Task: estimate the r2SCAN result for rhombohedral Hf₂GaC (R3m, #160).
Answer: shear modulus 104 GPa, Young's modulus 252 GPa, Poisson ratio 0.21, density 11.2 g/cm³, hydrostatic bulk modulus 146 GPa and universal anisotropy index 0.08

Q: What does r²SCAN+U give for cubic Ba₄Bi₃NiO₁₂ (Im3̄m, #229)?
A: The bulk modulus is 122 GPa.